According to r²SCAN, Sb$_2$(PO$_4$)$_3$ in R$\bar{3}$, #148 has an effective valence band density of states (300 K) of 1.3e+21 cm^-3, an E(VB) − E(VB−1) in the spin channel of the valence-band maximum of 0.01 eV and an energy spacing ΔE between the α- and β-spin valence-band tops of 2.55 eV.
At the r²SCAN level, SrBi$_{15}$Ti$_{12}$O$_{48}$ in P1, #1 shows an effective valence band density of states (300 K) of 9.4e+19 cm^-3, an E(VB) − E(VB−1) in the spin channel of the valence-band maximum of 0.03 eV and an energy spacing ΔE between the α- and β-spin valence-band tops of 0.03 eV.
At the r2SCAN+U level, CrWO$_4$ in P2$_1$/c, #14 shows an effective valence band density of states (300 K) of 2.1e+20 cm^-3, an E(VB) − E(VB−1) in the spin channel of the valence-band maximum of 0.00 eV and an energy spacing ΔE between the α- and β-spin valence-band tops of 1.57 eV.
According to r2SCAN+U, NiReF6 in R-3 has an effective valence band density of states (300 K) of 2e+21 cm^-3, an E(VB) − E(VB−1) in the spin channel of the valence-band maximum of 0.00 eV and an energy spacing ΔE between the α- and β-spin valence-band tops of 2.69 eV.
At the r²SCAN level, CaLa$_2$RuO$_6$ in P2$_1$/c, #14 shows an effective valence band density of states (300 K) of 4.2e+20 cm^-3, an E(VB) − E(VB−1) in the spin channel of the valence-band maximum of 0.00 eV and an energy spacing ΔE between the α- and β-spin valence-band tops of 0.60 eV.
According to r²SCAN, Np$_2$Zr$_2$O$_5$Se$_2$ in I4/mmm, #139 has an effective valence band density of states (300 K) of 2.1e+20 cm^-3, an E(VB) − E(VB−1) in the spin channel of the valence-band maximum of 0.05 eV and an energy spacing ΔE between the α- and β-spin valence-band tops of 1.25 eV.
At the r2SCAN+U level, LiCr(PO$_4$)(OH) in P$\bar{1}$, #2 shows an effective valence band density of states (300 K) of 2.6e+20 cm^-3, an E(VB) − E(VB−1) in the spin channel of the valence-band maximum of 0.11 eV and an energy spacing ΔE between the α- and β-spin valence-band tops of 0.98 eV.
According to r2SCAN+U, Cs$_2$WOF$_5$ in I4mm, #107 has an effective valence band density of states (300 K) of 1.5e+21 cm^-3 and an E(VB) − E(VB−1) in the spin channel of the valence-band maximum of 2.90 eV.
At the r2SCAN+U level, Ba$_5$Y$_8$Ni$_4$O$_{21}$ in I4/m, #87 shows an effective valence band density of states (300 K) of 1.4e+20 cm^-3, an E(VB) − E(VB−1) in the spin channel of the valence-band maximum of 0.01 eV and an energy spacing ΔE between the α- and β-spin valence-band tops of 0.05 eV.
According to r2SCAN+U, BiMn$_3$O$_8$ in P4$_3$32, #212 has an effective valence band density of states (300 K) of 3.2e+20 cm^-3, an E(VB) − E(VB−1) in the spin channel of the valence-band maximum of 0.00 eV and an energy spacing ΔE between the α- and β-spin valence-band tops of 0.18 eV.
At the r²SCAN level, SrNiNpS$_3$ in Cmcm, #63 shows an effective valence band density of states (300 K) of 7.9e+19 cm^-3, an E(VB) − E(VB−1) in the spin channel of the valence-band maximum of 0.00 eV and an energy spacing ΔE between the α- and β-spin valence-band tops of 0.25 eV.
According to r2SCAN+U, KMn(SO$_4$)$_2$ in P$\bar{1}$, #2 has an effective valence band density of states (300 K) of 1.4e+20 cm^-3, an E(VB) − E(VB−1) in the spin channel of the valence-band maximum of 0.61 eV and an energy spacing ΔE between the α- and β-spin valence-band tops of 0.64 eV.
At the r²SCAN level, NaCr3V2Se8 in C2/m shows an effective valence band density of states (300 K) of 1e+20 cm^-3, an E(VB) − E(VB−1) in the spin channel of the valence-band maximum of 0.00 eV and an energy spacing ΔE between the α- and β-spin valence-band tops of 0.28 eV.
At the r2SCAN+U level, vanadium(III) metaphosphate in P2$_1$2$_1$2$_1$, #19 shows an effective valence band density of states (300 K) of 8.4e+20 cm^-3, an E(VB) − E(VB−1) in the spin channel of the valence-band maximum of 0.00 eV and an energy spacing ΔE between the α- and β-spin valence-band tops of 1.97 eV.
At the r2SCAN+U level, Ni$_3$TiSn$_2$(PO$_4$)$_6$ in R3, #146 shows an effective valence band density of states (300 K) of 4.2e+20 cm^-3, an E(VB) − E(VB−1) in the spin channel of the valence-band maximum of 0.00 eV and an energy spacing ΔE between the α- and β-spin valence-band tops of 0.10 eV.
According to r2SCAN+U, Na$_2$NiV$_2$O$_4$F$_6$·2H$_2$O in P2$_1$/c, #14 has an effective valence band density of states (300 K) of 3.4e+20 cm^-3, an E(VB) − E(VB−1) in the spin channel of the valence-band maximum of 0.00 eV and an energy spacing ΔE between the α- and β-spin valence-band tops of 0.13 eV.
According to r²SCAN, SrSc(PO4)2 in C2/m has an effective valence band density of states (300 K) of 1.1e+20 cm^-3, an E(VB) − E(VB−1) in the spin channel of the valence-band maximum of 0.13 eV and an energy spacing ΔE between the α- and β-spin valence-band tops of 0.04 eV.
At the r2SCAN+U level, MnBPO4(OH)2 in P3121 shows an effective valence band density of states (300 K) of 8.7e+20 cm^-3, an E(VB) − E(VB−1) in the spin channel of the valence-band maximum of 0.00 eV and an energy spacing ΔE between the α- and β-spin valence-band tops of 0.14 eV.
At the r²SCAN level, EuLuSi$_4$N$_7$ in P6$_3$mc, #186 shows an effective valence band density of states (300 K) of 8.9e+20 cm^-3, an E(VB) − E(VB−1) in the spin channel of the valence-band maximum of 0.00 eV and an energy spacing ΔE between the α- and β-spin valence-band tops of 2.50 eV.
At the r2SCAN+rVV10 level, BaNiUSe$_3$ in Cmcm, #63 shows an effective valence band density of states (300 K) of 5.7e+19 cm^-3, an E(VB) − E(VB−1) in the spin channel of the valence-band maximum of 0.05 eV and an energy spacing ΔE between the α- and β-spin valence-band tops of 0.33 eV.
According to r2SCAN+U, CrGeIrO6 in P42nm has an effective valence band density of states (300 K) of 1.9e+20 cm^-3, an E(VB) − E(VB−1) in the spin channel of the valence-band maximum of 0.00 eV and an energy spacing ΔE between the α- and β-spin valence-band tops of 0.06 eV.
At the r²SCAN level, K$_2$Np$_3$VO$_{12}$ in C2/m, #12 shows an effective valence band density of states (300 K) of 1.1e+20 cm^-3, an E(VB) − E(VB−1) in the spin channel of the valence-band maximum of 0.76 eV and an energy spacing ΔE between the α- and β-spin valence-band tops of 0.94 eV.
At the r2SCAN+U level, Sr$_3$CaCoO$_6$ in R$\bar{3}$c, #167 shows an effective valence band density of states (300 K) of 6.9e+19 cm^-3, an E(VB) − E(VB−1) in the spin channel of the valence-band maximum of 0.16 eV and an energy spacing ΔE between the α- and β-spin valence-band tops of 0.22 eV.
According to r²SCAN, Rb$_3$Sr$_2$RhO$_6$ in C2/m, #12 has an effective valence band density of states (300 K) of 7.9e+20 cm^-3, an E(VB) − E(VB−1) in the spin channel of the valence-band maximum of 0.82 eV and an energy spacing ΔE between the α- and β-spin valence-band tops of 0.36 eV.
At the r2SCAN+rVV10 level, Gd$_7$CoI$_{12}$ in P1, #1 shows an effective valence band density of states (300 K) of 1.5e+20 cm^-3, an E(VB) − E(VB−1) in the spin channel of the valence-band maximum of 0.09 eV and an energy spacing ΔE between the α- and β-spin valence-band tops of 0.55 eV.
At the r²SCAN level, Sr$_2$GdNbO$_6$ in P2$_1$/c, #14 shows an effective valence band density of states (300 K) of 1.9e+20 cm^-3, an E(VB) − E(VB−1) in the spin channel of the valence-band maximum of 0.00 eV and an energy spacing ΔE between the α- and β-spin valence-band tops of 0.22 eV.
According to r²SCAN, NaTlRuF$_6$ in P312, #149 has an effective valence band density of states (300 K) of 6.6e+20 cm^-3, an E(VB) − E(VB−1) in the spin channel of the valence-band maximum of 1.85 eV and an energy spacing ΔE between the α- and β-spin valence-band tops of 0.68 eV.
At the r2SCAN+U level, Mn$_3$W(PO$_4$)$_6$ in R3, #146 shows an effective valence band density of states (300 K) of 1.8e+21 cm^-3, an E(VB) − E(VB−1) in the spin channel of the valence-band maximum of 0.00 eV and an energy spacing ΔE between the α- and β-spin valence-band tops of 0.02 eV.
At the r2SCAN+rVV10 level, C$_{32}$H$_{22}$Cd$_2$N$_6$O$_{14}$ in P$\bar{1}$, #2 shows an effective valence band density of states (300 K) of 1.4e+21 cm^-3 and a ΔE(VB1–VB2) of 0.00 eV.
According to r2SCAN+U, Cs$_3$MoF$_6$ in Fm$\bar{3}$m, #225 has an effective valence band density of states (300 K) of 4.7e+21 cm^-3 and an E(VB) − E(VB−1) in the spin channel of the valence-band maximum of 0.00 eV.
At the r2SCAN+U level, Mg$_3$Ti$_9$O$_{20}$ in P1, #1 shows an effective valence band density of states (300 K) of 5.4e+20 cm^-3, an E(VB) − E(VB−1) in the spin channel of the valence-band maximum of 0.04 eV and an energy spacing ΔE between the α- and β-spin valence-band tops of 0.32 eV.
According to r2SCAN+rVV10, HgNpS$_2$ in P$\bar{3}$m1, #164 has an effective valence band density of states (300 K) of 4.4e+19 cm^-3, an E(VB) − E(VB−1) in the spin channel of the valence-band maximum of 0.65 eV and an energy spacing ΔE between the α- and β-spin valence-band tops of 0.42 eV.